Simulation summary

phonons at Γ and the response to a field (r2SCAN+rVV10) gives ordered Hg0.5Cd0.5Te in P-4m2 a DC dielectric constant specified in the AMSET settings of 16.8 and an effective polar optical phonon energy ħω_po of 11 meV.